Formula & Space group & Case & Functional & Remark & Result \\
\hline
Ce$_3$HfO$_8$ (cerium hafnium oxide) & P4/mmm & pressure: 4.5 GPa & PET-OMat-S (machine-learned potential) & - & cell volume per atom 12.6 Å^3/atom \\
ordered GaSb$_{0.25}$As$_{0.75}$ & P$\bar{4}$3m & - & GGA-PBE & doubtful & lowest ω$_{opt}$(Γ) (< 0 if imaginary) 65.63 1/cm \\
GeCuPF & P4/mmm & - & GGA-PBE & - & electronic DOS in a window of about ±0.2 eV centered on the Fermi energy 0.175 states/eV per atom; ⟨v$_F$⟩ 10.67 10⁵ m/s; Voigt–Reuss–Hill shear modulus 43.11 GPa; modulus of elasticity (Hill average) 108.7 GPa; c$_{11}$ 109.6 GPa; c$_{12}$ 28.59 GPa \\
Ti-Nb-Ga compound TiNbGa$_2$ & Pmmm & -2.25% biaxial strain parallel to (001) & GGA-PBE & - & electronic DOS in a window of about ±0.2 eV centered on the Fermi energy 0.488 states/eV per atom; ⟨v$_F$⟩ 4.850 10⁵ m/s; E(ε) − E(0) 13.34 meV/atom; avg. in-plane stress (+ = tension) -5.952 GPa \\